Computed values

crystal	space group	theory	remark	ω_max(Γ) [cm-1]
SrIn2P2	#194	r²SCAN+rVV10	without LO-TO splitting	288
MgTiN2	R-3m	r²SCAN	has imaginary modes; without LO-TO splitting	697
TlAl(SO4)2	#164	r²SCAN	has imaginary modes; without LO-TO splitting	1298
DyPS4	#142	r²SCAN	without LO-TO splitting	602
AgBiO2	#11	r²SCAN+rVV10	without LO-TO splitting	580
SrRu3O9	#11	r²SCAN	without LO-TO splitting	722
K2PbNi(NO2)6	#202	r²SCAN+U	without LO-TO splitting	1398
Sr4OI6	#186	r²SCAN+rVV10	without LO-TO splitting	342
Ba2YInSe5	#36	r²SCAN+rVV10	without LO-TO splitting	250
AgScSbS4	#74	r²SCAN	has imaginary modes; without LO-TO splitting	344
CuAl	#12	r²SCAN	without LO-TO splitting	387
Ca10Si3O12(SO4)3F2	#174	r²SCAN	has imaginary modes; without LO-TO splitting	1191
CaLaAl3O7	#4	r²SCAN	without LO-TO splitting	908
CsSbS2	P21/c	r²SCAN+rVV10	without LO-TO splitting	373
K2Cu2GeS4	#13	r²SCAN	without LO-TO splitting	394
BaEr2Si3O10	P21/m	r²SCAN	without LO-TO splitting	1070